Computed values

Task: estimate the r²SCAN+D3(BJ) result for NbW$_{3}$Se$_{6}$Te$_{2}$ (P$\bar{6}$m2) (remark: doubtful: the average over energy may be far from the value at the Fermi level itself, and can even change the other way).
Answer: density of states N(E) averaged over approximately E$_{F}$ ± 0.4 eV 0.254 states/eV per atom

Q: What does OFR2 give for CaCu$_{4}$SbAs (Cmmm)?
A: The density of states N(E) averaged over approximately E$_{F}$ ± 0.4 eV is 0.241 states/eV per atom.

Q: What does rSCAN give for Sr3TiFe2O9 (P4/mmm)?
A: The density of states N(E) averaged over approximately E$_{F}$ ± 0.4 eV is 0.111 states/eV per atom, the spin polarization ratio near the Fermi energy is 24.97 % and the largest atomic spin magnetic moment is 3.406 μ_B.

Task: estimate the PBEsol result for the Cr-Au compound CrAu$_{3}$ (P6$_{3}$/mmc) (spins up-down-up-down).
Answer: density of states N(E) averaged over approximately E$_{F}$ ± 0.4 eV 0.570 states/eV per atom, largest atomic spin magnetic moment 3.581 μ_B and magnetic energy difference ΔE vs. the FM-start calculation -5.632 meV per Cr atom

Q: What does r²SCAN+SOC give for V3Mo13 (Amm2)?
A: The density of states N(E) averaged over approximately E$_{F}$ ± 0.4 eV is 0.533 states/eV per atom.

Q: What does GAM give for the Fe-Cu compound FeCu$_{2}$ (Fmmm) (-0.75% biaxial strain in the (001) plane) (remark: not the ground state)?
A: The density of states N(E) averaged over approximately E$_{F}$ ± 0.4 eV is 1.194 states/eV per atom and the largest atomic spin magnetic moment is 2.692 μ_B.

Task: estimate the PBEsol result for the Ir-Co-Ni compound IrCo$_{6}$Ni$_{5}$ (Cmmm) (+4.5% uniaxial strain along [001]) (remark: doubtful: it relaxed to a cell whose proportions differ from the given one's by over 8%).
Answer: density of states N(E) averaged over approximately E$_{F}$ ± 0.4 eV 1.207 states/eV per atom, spin polarization ratio near the Fermi energy -50.48 %, largest atomic spin magnetic moment 1.735 μ_B, energy relative to the unstrained structure 14.69 meV/atom and uniaxial stress (tension positive) 10.16 GPa

Q: What does MS1 give for the Nb-Ir-Ru compound Nb$_{2}$Ir$_{3}$Ru$_{3}$ (P$\bar{3}$m1)?
A: The density of states N(E) averaged over approximately E$_{F}$ ± 0.4 eV is 0.925 states/eV per atom.

Q: What does HSE12s give for La4AgZn2Al (C2)?
A: The density of states N(E) averaged over approximately E$_{F}$ ± 0.4 eV is 0.771 states/eV per atom.

Q: What does OFR2 give for barium strontium ruthenium oxide (Ba$_{2}$SrRu$_{3}$O$_{9}$) (R$\bar{3}$m) (at 1.5 GPa)?
A: The density of states N(E) averaged over approximately E$_{F}$ ± 0.4 eV is 0.602 states/eV per atom.

Task: estimate the rev-vdW-DF2 result for TaMo3Se7Te (P3m1).
Answer: density of states N(E) averaged over approximately E$_{F}$ ± 0.4 eV 0.259 states/eV per atom

Task: estimate the HSE06 result for La3Te4 (I-43d) (+2% uniaxial strain along [110], other dimensions held) (remark: doubtful: the result may owe much to the strain of another method's geometry).
Answer: density of states N(E) averaged over approximately E$_{F}$ ± 0.4 eV 0.625 states/eV per atom

Q: What does HSE06+D3(BJ) give for TaW$_{3}$SSe$_{7}$ (P3m1) (-1% uniaxial strain along [11-20])?
A: The density of states N(E) averaged over approximately E$_{F}$ ± 0.4 eV is 0.144 states/eV per atom.

Task: estimate the LDA result for In3S4 (Fd-3m).
Answer: density of states N(E) averaged over approximately E$_{F}$ ± 0.4 eV 0.331 states/eV per atom

Task: estimate the PBEsol+SOC result for the Mn-Fe-Pd compound MnFe$_{8}$Pd$_{3}$ (Pmmm).
Answer: density of states N(E) averaged over approximately E$_{F}$ ± 0.4 eV 0.930 states/eV per atom, largest atomic spin magnetic moment 3.364 μ_B and highest atom-resolved orbital moment m$_{L}$ in absolute value 0.073 μ_B

Q: What does PBEsol+U give for AuCu3-type YTl3 (Pm-3m) (on the lattice of UTl3)?
A: The density of states N(E) averaged over approximately E$_{F}$ ± 0.4 eV is 0.506 states/eV per atom.